Simulation summary

[r²SCAN] Ag3ReCl2F6 (C2/m): absolute value of the nuclear quadrupole coupling constant of chlorine = 16.9 MHz, max. NQR freq. (Cl) = 9.59 MHz
[r2SCAN+rVV10] C7H7BrO (P21): absolute value of the nuclear quadrupole coupling constant of bromine = 542 MHz, max. NQR freq. (Br) = 272 MHz
[r²SCAN] Ca-Pd-Ga compound Ca2PdGa (P21/m): absolute value of the nuclear quadrupole coupling constant of gallium = 14.1 MHz, max. NQR freq. (Ga) = 7.08 MHz
[r²SCAN] ScTaSbO6 (P42nm): absolute value of the nuclear quadrupole coupling constant of tantalum = 1509 MHz, max. NQR freq. (Ta) = 316 MHz, principal component of the electric field gradient at the antimony site = 3.40 ×10²¹ V/m², η_Q(Sb) = 0.44, absolute value of the nuclear quadrupole coupling constant of antimony = 44.7 MHz, max. NQR freq. (Sb) = 12.9 MHz
[r²SCAN] Mg4Pt3Zn (I4/mmm): absolute value of the nuclear quadrupole coupling constant of zinc = 11.2 MHz, max. NQR freq. (Zn) = 3.36 MHz
[r²SCAN] Ti-Pd-Cu compound TiPd4Cu (C2/m): absolute value of the nuclear quadrupole coupling constant of copper = 21.2 MHz, max. NQR freq. (Cu) = 10.8 MHz
[r2SCAN+U] Cs2Zn3NpF12 (R-3m): absolute value of the nuclear quadrupole coupling constant of zinc = 21.9 MHz, max. NQR freq. (Zn) = 6.50 MHz
[r²SCAN] EuPdGe3 (I4mm): absolute value of the nuclear quadrupole coupling constant of palladium = 39.5 MHz, max. NQR freq. (Pd) = 11.8 MHz
[r²SCAN] BaAg6Sb2 (P4/mmm): absolute value of the nuclear quadrupole coupling constant of antimony = 329 MHz, max. NQR freq. (Sb) = 98.7 MHz
[r²SCAN] CaAlGe2 (calcium aluminum germanide) (P-3m1): absolute value of the nuclear quadrupole coupling constant of aluminum = 1.95 MHz, max. NQR freq. (Al) = 0.584 MHz
[r²SCAN] Ca-Ru-Zn compound CaRu2Zn3 (P6/mmm): absolute value of the nuclear quadrupole coupling constant of ruthenium = 96.5 MHz, max. NQR freq. (Ru) = 28.9 MHz, principal component of the electric field gradient at the zinc site = 7.77 ×10²¹ V/m², η_Q(Zn) = 0.32, absolute value of the nuclear quadrupole coupling constant of zinc = 22.9 MHz, max. NQR freq. (Zn) = 6.75 MHz
[r2SCAN+rVV10] LiPbBiCl6 (lithium lead bismuth chloride) (P-31c): absolute value of the nuclear quadrupole coupling constant of chlorine = 18.5 MHz, max. NQR freq. (Cl) = 10.1 MHz
[r2SCAN+rVV10] Sn3S2Cl2 (C2/m): absolute value of the nuclear quadrupole coupling constant of chlorine = 11.6 MHz, max. NQR freq. (Cl) = 5.86 MHz
[r²SCAN] La-Al-Sn compound LaAlSn (P-6m2): absolute value of the nuclear quadrupole coupling constant of aluminum = 2.60 MHz, max. NQR freq. (Al) = 0.779 MHz, principal component of the electric field gradient at the tin site = -6.14 ×10²¹ V/m², η_Q(Sn) = 0.00
[r2SCAN+rVV10] CsYbAlTe3 (cesium ytterbium aluminum telluride) (Cmcm): absolute value of the nuclear quadrupole coupling constant of aluminum = 7.16 MHz, max. NQR freq. (Al) = 1.97 MHz
[r²SCAN] CsRbGa2As2O7 (Imm2): absolute value of the nuclear quadrupole coupling constant of rubidium = 21.8 MHz, max. NQR freq. (Rb) = 11.1 MHz, principal component of the electric field gradient at the gallium site = -2.79 ×10²¹ V/m², η_Q(Ga) = 0.73, absolute value of the nuclear quadrupole coupling constant of gallium = 11.5 MHz, max. NQR freq. (Ga) = 6.27 MHz
[r²SCAN] NaGdOSe (I-4m2): absolute value of the nuclear quadrupole coupling constant of gadolinium = 500 MHz, max. NQR freq. (Gd) = 254 MHz, principal component of the electric field gradient at the selenium site = -1.83 ×10²¹ V/m², η_Q(Se) = 0.99
[r²SCAN] Gd-Pd compound GdPd (Cmcm): absolute value of the nuclear quadrupole coupling constant of palladium = 76.2 MHz, max. NQR freq. (Pd) = 20.9 MHz
[r²SCAN] Zr-Ti-Bi compound Zr2TiBi (P4/mmm): absolute value of the nuclear quadrupole coupling constant of titanium = 26.0 MHz, max. NQR freq. (Ti) = 5.57 MHz, principal component of the electric field gradient at the bismuth site = 16.0 ×10²¹ V/m², η_Q(Bi) = 0.00, absolute value of the nuclear quadrupole coupling constant of bismuth = 164 MHz, max. NQR freq. (Bi) = 27.3 MHz
[r²SCAN] LiGd(CN2)2 (P21/m): absolute value of the nuclear quadrupole coupling constant of gadolinium = 387 MHz, max. NQR freq. (Gd) = 199 MHz
[r²SCAN] Pt14CuIn (Amm2): absolute value of the nuclear quadrupole coupling constant of indium = 87.7 MHz, max. NQR freq. (In) = 14.6 MHz
[r²SCAN] Ti2VC2 (titanium vanadium carbide) (Cmcm): absolute value of the nuclear quadrupole coupling constant of vanadium = 5.72 MHz, max. NQR freq. (V) = 1.21 MHz
[r2SCAN+U] La2MnGaO6 (lanthanum manganese gallium oxide) (P21/c): absolute value of the nuclear quadrupole coupling constant of manganese = 25.5 MHz, max. NQR freq. (Mn) = 7.57 MHz, principal component of the electric field gradient at the gallium site = -5.93 ×10²¹ V/m², η_Q(Ga) = 0.13, absolute value of the nuclear quadrupole coupling constant of gallium = 24.5 MHz, max. NQR freq. (Ga) = 12.3 MHz
[r²SCAN] Zr-Ni-Bi compound Zr6NiBi2 (P-62m): absolute value of the nuclear quadrupole coupling constant of bismuth = 49.5 MHz, max. NQR freq. (Bi) = 8.26 MHz
[r²SCAN] Nb8Fe2PdSb4 (niobium iron palladium antimonide) (I-42m): absolute value of the nuclear quadrupole coupling constant of antimony = 64.7 MHz, max. NQR freq. (Sb) = 19.3 MHz
[r²SCAN] HfZrAs (hafnium zirconium arsenide) (P-62m): absolute value of the nuclear quadrupole coupling constant of zirconium = 21.9 MHz, max. NQR freq. (Zr) = 6.33 MHz
[r2SCAN+rVV10] Cs3Rb3CaCl8 (cesium rubidium calcium chloride) (R-3m): absolute value of the nuclear quadrupole coupling constant of rubidium = 10.7 MHz, max. NQR freq. (Rb) = 5.60 MHz, principal component of the electric field gradient at the calcium site = 0.192 ×10²¹ V/m², η_Q(Ca) = 0.00, absolute value of the nuclear quadrupole coupling constant of calcium = 0.190 MHz, max. NQR freq. (Ca) = 0.041 MHz
[r²SCAN] Zr2Co2Ge (zirconium cobalt germanide) (C2/c): absolute value of the nuclear quadrupole coupling constant of cobalt = 31.5 MHz, max. NQR freq. (Co) = 6.16 MHz, principal component of the electric field gradient at the germanium site = -4.66 ×10²¹ V/m², η_Q(Ge) = 0.68, absolute value of the nuclear quadrupole coupling constant of germanium = 22.1 MHz, max. NQR freq. (Ge) = 3.54 MHz
[r²SCAN] Hf-Pd-Zn-Al compound Hf3Pd2ZnAl3 (P-62m): absolute value of the nuclear quadrupole coupling constant of palladium = 58.3 MHz, max. NQR freq. (Pd) = 17.5 MHz, principal component of the electric field gradient at the zinc site = 0.73 ×10²¹ V/m², η_Q(Zn) = 0.00, absolute value of the nuclear quadrupole coupling constant of zinc = 2.16 MHz, max. NQR freq. (Zn) = 0.647 MHz
[r2SCAN+rVV10] Cs-Na-Bi compound CsNa2Bi (Pmmn): absolute value of the nuclear quadrupole coupling constant of sodium = 4.47 MHz, max. NQR freq. (Na) = 2.24 MHz, principal component of the electric field gradient at the bismuth site = 13.5 ×10²¹ V/m², η_Q(Bi) = 0.17, absolute value of the nuclear quadrupole coupling constant of bismuth = 138 MHz, max. NQR freq. (Bi) = 22.9 MHz
[r2SCAN+rVV10] RbCeGaS4 (rubidium cerium gallium sulfide) (P21/m): absolute value of the nuclear quadrupole coupling constant of gallium = 13.3 MHz, max. NQR freq. (Ga) = 7.07 MHz
[r²SCAN] Ca-Pd-Au compound CaPdAu5 (I-4m2): absolute value of the nuclear quadrupole coupling constant of palladium = 67.2 MHz, max. NQR freq. (Pd) = 20.2 MHz